Calculated properties

vdW-DF predicts that Zr3Ir2PdAl3 in P-62m has a calculated band gap of 0.0 eV.
LDA predicts that the ordered Mg0.2Zn0.8Pt (101) surface in P4/mmm (8.5 Å slab) has a work function φ of 4.7 eV.